Calculated properties

[HSEsol] ordered Mg0.25Hg0.75Te(11-20) surface [No. 160], d_slab = 9.2 Å (remark: doubtful: it includes the strain energy of another functional's geometry): γ_surf = 0.23 J m-2
[LDA] SnPtO4(100) surface [No. 65], d_slab = 13.1 Å (remark: doubtful: it includes the strain energy of another functional's geometry): γ_surf = 1.81 J m-2
[r2SCAN] CaPtAl2(11-20) surface [No. 160], d_slab = 8.6 Å: γ_surf = 1.23 J m-2
[r2SCAN] Sc7Co2Se2(010) surface [No. 44], d_slab = 13.8 Å: γ_surf = 1.89 J m-2